Computed values

We ran DFT-PBEsol on beta-molybdenum digermanide [I4/mmm, tetragonal] and found that its density of states within about 0.4 eV of the Fermi energy is 0.255 states/eV per atom.